Task: estimate the r²SCAN-L result for Y2CuGe (Amm2).
Answer: DOS near E_F (about ±0.2 eV) 0.709 states/eV per atom and Fermi-surface average of v_F 2.440 10⁵ m/s

Task: estimate the HSE12 result for ZrGe (Cmcm) (biaxial ε_∥ = +3%, (001) plane).
Answer: DOS near E_F (about ±0.2 eV) 0.256 states/eV per atom, Fermi-surface average of v_F 5.431 10⁵ m/s, strain energy E_s 24.39 meV atom⁻¹ and average of the two in-plane principal stresses (tension taken as positive) 6.624 GPa

Task: estimate the v2-sregTM result for Hf4ZnGeC2 (P-6m2) (remark: doubtful: the average over energy may be far from the value at the Fermi level itself, and can even change the other way).
Answer: DOS near E_F (about ±0.2 eV) 0.418 states/eV per atom

Q: What does WC give for Rb2NbCl6 (Fm-3m)?
A: The DOS near E_F (about ±0.2 eV) is 1.148 states/eV per atom.

Task: estimate the LDA result for SnP (R3m).
Answer: DOS near E_F (about ±0.2 eV) 0.101 states/eV per atom

Q: What does PBEsol give for Mg2Pd3Ga (P-3m1) (same cell size and shape as Mg2Pd3Sn)?
A: The DOS near E_F (about ±0.2 eV) is 0.416 states/eV per atom, the Drude plasma energy ħω_p averaged over directions is 6.881 eV, the unscreened plasma energy in the basal plane is 6.958 eV, the bare c-axis plasma frequency ω_p,c is 6.726 eV, the ρ × λ (directional average) is 9.057 10⁻¹⁶ Ω m² and the product of resistivity and electron mean free path in the ab plane is 8.808 10⁻¹⁶ Ω m².

Task: estimate the r2SCAN result for ZrGeS3Te (P3m1) (same cell size and shape as ZrSnS3Te).
Answer: DOS near E_F (about ±0.2 eV) 0.161 states/eV per atom

Task: estimate the SCAN result for WCu3 (Pm-3m) (same cell size and shape as WRu3).
Answer: DOS near E_F (about ±0.2 eV) 1.031 states/eV per atom, Fermi-surface average of v_F 2.442 10⁵ m/s, DOS spin polarization near E_F -58.23 % and highest spin moment of any atom 1.042 Bohr magnetons